compound & symmetry & system & functional & remark & result & measured \\
\hline
La$_5$ScSb$_6$ & C2/m & - & OFR2 & doubtful: it includes the strain energy of another functional's geometry & ΔE$_f$ -1.3 eV atom⁻¹ & - \\
Ag$_3$LaGa$_2$O$_6$ & C2/m & -1% uniaxial deformation along [100] & r2SCANh+SOC & - & computed VBM–CBM gap 2.1 eV & - \\
In$_6$N$_4$PAs & P3m1 & (0001) plane strained biaxially by +2% & r2SCAN meta-GGA & - & mean biaxial stress (tension positive) 3.138 GPa & - \\
η-AuSn4 & Ccce & +2.4% uniaxial strain along [100] & r2SCAN meta-GGA & doubtful & strain energy E$_s$ 2.592 meV/atom & - \\
Ba$_2$SnIn & Cm & - & HSE06 hybrid DFT & doubtful: it includes the strain energy of another functional's geometry & ΔE$_f$ -0.5 eV atom⁻¹ & - \\
anticotunnite Li$_2$O & - & pressure: 4 GPa & HSE06 hybrid DFT & - & a 4.983 Å; unit-cell parameter b 3.036 Å; unit-cell edge length c 5.721 Å; crystallographic density D$_x$ 2.293 g/cc; mean nearest-neighbour (NN) spacing 1.915 Å; shortest O nearest-neighbour distance 1.907 Å & Li2O (cubic, Fm-3m) at ambient pressure: density = 2.02 g/cm³ (298 K) \\
Hf$_5$Se$_3$S & Cm & - & optB88-vdW & - & density of states N(E) averaged over approximately E$_F$ ± 0.2 eV 0.483 states/eV per atom & - \\
Pb$_3$ZnS$_3$Se & R3m & - & PET-OMAD-S (machine-learned potential) & - & elastic stiffness constant C$_{11}$ 60.30 GPa; elastic stiffness constant C$_{12}$ 63.27 GPa; elastic stiffness constant C$_{13}$ 48.24 GPa; elastic stiffness constant C$_{33}$ 99.20 GPa; elastic stiffness constant C$_{44}$ 32.45 GPa & - \\
C$_4$MnNTe$_5$ & C2/c & - & r2SCAN+D3(BJ) & doubtful & ΔE$_f$ 0.9 eV atom⁻¹ & - \\
Co$_3$Ru$_7$ & C2/m & - & PET-OMat-S (machine-learned potential) & - & shear modulus (VRH average) 154.0 GPa; VRH-averaged elastic modulus E 387.3 GPa; ν$_{VRH}$ 0.258; polycrystalline longitudinal sound velocity 6.421 km/s; shear sound speed (polycrystalline) 3.668 km/s; elastic-constant Debye temperature T$_D$ 518.4 K & - \\
ScAl2BN4 & P2/m & - & r2SCAN0 & - & computed minimum direct energy gap 4.091 eV & - \\
PtNiSi & P4/nmm & - & r2SCAN meta-GGA & - & a 3.554 Å; unit-cell edge length c 6.008 Å; crystallographic density D$_x$ 12.33 g/cc; mean nearest-neighbour (NN) spacing 2.323 Å & - \\